Q: What does r2SCAN ΔSCF on r2SCAN+rVV10 geometries give for a C atom (in C4H12NO3Si; bonded to 3 H and C; one of 2 alike) of the adsorbed product of the step O-SiH2(NEt2)* + O3 → O-SiH(NEt2)(OOOH)* (earlier: SiH2(NEt2)2 binds at O-H and loses NEt2 as HNEt2) on hydroxylated α-cristobalite SiO<sub>2</sub>(101) (single silanols, 4.9 OH/nm²) (surface coverage 0.61 nm⁻²) (remark: its lab check passed, but had no case like this; the product may have lower forms)?
A: The C 1s binding energy (referenced to the vacuum level of the adsorbate-free surface, calibrated to one measured line) is 290.23 eV.